Y₂MgGeO₆ in R3̄ / r2SCAN / formation energy from the elements: -3.10 eV per atom
Pd₃CaB in P4mm / HSE12s / D(E) averaged from about 0.2 eV below to about 0.2 eV above EF: 0.377 states/eV per atom
ordered In₀.₄Al₀.₆As₀.₆P₀.₄ in Imm2, pressurized to 2 GPa / CHGNet 0.3.0 (machine-learned potential) / volume per atom: 23.8 Å^3/atom
BiAsTe₂S in P2/m / MS1 / conduction-band effective mass: 0.09 m_e
antiperovskite InTi₃N, (001)-plane biaxial strain: -1% / LDA / E_strain: 0.354 meV/atom / average in-plane stress (tensile positive): -0.760 GPa
In₄CuNi in P4/mmm / LDA / lowest zone-center optical phonon frequency (negative if imaginary): 77.03 cm⁻¹
Sc₃Sb in Pm3̄n / PET-MAD-S 1.6 (machine-learned potential) / K0: 65 GPa
ordered Sn₀.₅Si₀.₁₂₅Ge₀.₃₇₅ in Pmm2 / PBEsol / volume per atom: 28.1 Å^3/atom
PdRhYLa in Amm2, keeping the LaYRhNi lattice / HSE06 / theoretical energy band gap: 0.00 eV
Ta₃HfC₄ in Cmmm / HISS / theoretical energy band gap: 0.00 eV
Ga₂Cu₃Ni in P3̄m1 / r2SCAN / formation energy from the elements: 0.07 eV per atom
MgAl2Te4 in P-42m / rSCAN / theoretical Eg^dir: 1.973 eV
AuPdNb₆ in Pm3̄ / PBEsol / K0: 202 GPa
L12 Ni₃Au / LDA (remark: without LO-TO splitting) / ω_max(Γ): 268 cm⁻¹
AuCsC₂ in P4/mmm / QSGW / theoretical energy band gap: 4.52 eV
MgZrIrIn in F-43m, +3% biaxial strain in the (001) plane / optB88-vdW / E_strain: 9.872 meV/atom / average in-plane stress (tensile positive): 3.024 GPa
PdAg₂Mg₆ in P3̄m1 / r2SCAN / theoretical energy band gap: 0.00 eV
WRu3 in I4/mmm / r2SCAN / volume per atom: 14.1 Å^3/atom
InPtTi₂ in P4/mmm / PBEsol / formation energy from the elements: -0.53 eV per atom
HfZn3 in Pm-3m / SOGGA / c44: 86.96 GPa / Hill-averaged Poisson ratio: 0.310 / aggregate compressional wave velocity VP: 4.334 km/s / polycrystalline transverse sound velocity: 2.276 km/s / θD^el: 303.6 K
Ru₃V in Pm3̄m / r2SCAN / theoretical energy band gap: 0.00 eV
rock-salt HfN in Fm-3m, +0.8% uniaxial strain along [111] / r2SCAN / bulk resistivity × MFP, basal plane: 6.734 10⁻¹⁶ Ω m² / product of resistivity and electron mean free path along the c direction: 6.516 10⁻¹⁶ Ω m² / E_strain: 0.730 meV/atom / uniaxial stress (tension positive): 2.523 GPa
Fe₂GdSi₂ in I4/mmm / PBEsol (remark: without LO-TO splitting) / ω_max(Γ): 431 cm⁻¹
Hf₂Ge in I4/mcm, under biaxial strain of -3% in the (001) plane, other dimensions fixed / HISS / D(E) averaged from about 0.2 eV below to about 0.2 eV above EF: 0.324 states/eV per atom / E_strain: 40.66 meV/atom / average in-plane stress (tensile positive): -11.98 GPa